Computed values

Calculations on Ba2ZrSnO6 (P4/mmm) with DFT (PBEsol) yield a second-order elastic constant C44 of 89.08 GPa, a VRH Poisson's ratio of 0.248, a longitudinal sound velocity v_l (polycrystalline) of 6.529 km s⁻¹, a transverse wave speed c_T in a polycrystalline solid of 3.779 km s⁻¹ and an elastic-constant Debye temperature T_D of 514.3 K.